[PBEsol on r²SCAN+rVV10 geometries] 5-cation-layer free-standing (111) slab of cubic P4̄3m HfO₂, at -4.5% biaxial strain, bare, held to its symmetry (remark: not checked against measurements; keeps its phase only while its symmetry is held): specific surface energy (mean of both faces, relative to the equally strained crystal) = 0.77 J/m2, energy difference ΔE relative to the undeformed monoclinic (P21/c) bulk crystal = 447.0 meV per cation, E_vac at the face with positive polarisation charge referenced to E_vac at the face with negative polarisation charge = 0.33 eV